H-containing S_Si complex near the interface of HfO2/SiO2 on Si0.75Ge0.25(001) coherently strained to Si (2.5 Å beneath interface 1 in Si0.75Ge0.25, upper (001) Si0.75Ge0.25–SiO2 interface) was studied in HISS (remark: one site in one model; includes a wider rearrangement of the stack; not checked against measurements), where its binding energy (positive if bound) relative to a free H atom (charge +1 before and after) equals 2.88 eV, its binding energy (positive if bound) relative to a free H atom (Fermi level at the VBM of Si0.75Ge0.25) equals 2.78 eV, its binding energy (positive if bound) relative to a free H atom (Fermi level at mid-gap of Si0.75Ge0.25) equals 2.88 eV and its binding energy (positive if bound) relative to a free H atom (Fermi level at the CBM of Si0.75Ge0.25) equals 2.85 eV. a short-circuited TaN(111)/Hf0.5Zr0.5O2(001)/TaN(111) capacitor with a polar Pca2_1 film and Ta-terminated electrodes (10 cation planes thick, ordered alloy, rock-salt TaN strained to fit the film, abrupt single-domain model, polarization counted from cubic fluorite, at the interface that the polarization points away from) was studied in r2SCAN+rVV10 (remark: not checked against measurements; an electrode reconstructed), where its areal density of contacts from the film's O to the electrode's Ta equals 22.7 per nm², its shortest length of contacts from the film's O to the electrode's Ta equals 2.12 Å, its mean length of contacts from the film's O to the electrode's Ta equals 2.19 Å, its areal density of contacts from the film's Hf to the electrode's Ta equals 12.6 per nm², its shortest length of contacts from the film's Hf to the electrode's Ta equals 2.94 Å and its mean length of contacts from the film's Hf to the electrode's Ta equals 3.47 Å. the aqueous equilibrium [Hg(H2O)6]²⁺ + C6H5N3 ⇌ [Hg(C6H5N3)(H2O)5]²⁺ + H2O (ligand, in any protonation state: benzotriazole) was studied in r2SCAN-D4/SMD//B3LYP-D4 with no outer waters (remark: the same calculation in ωB97M-V/SMD missed its lab check; the method's mean absolute error on like measurements is 10.1 log units), where its log10 of the binding constant at 25 °C equals 2.6. Within LAK on r2SCAN geometries, an O atom (bonded to 1 Ga and 3 Zn at 1.88 to 2.11 Å) in amorphous multicomponent oxide with In, Ga and Zn cations in a mole ratio of 1:3:6 (pristine, quenched model 5) (remark: such values missed their lab check; a learned potential made the glass) is found to have a quadrupole coupling C_Q of ¹⁷O of -1.74 MHz.